Task: estimate the r2SCAN meta-GGA result for Ir_Y in YAG (Y₃Al₅O₁₂) in Ia3̄d (remark: the spin is unsure).
Answer: Ir local moment for q = +1 (PAW sphere) 0.70 μB and Ir local moment for q = -1 (PAW sphere) 0.84 μB

Q: What does r2SCAN meta-GGA give for Ir_Ge in rutile GeO₂ in P4₂/mnm (remark: the spin is unsure)?
A: The Ir local moment for q = 0 (PAW sphere) is 0.66 μB.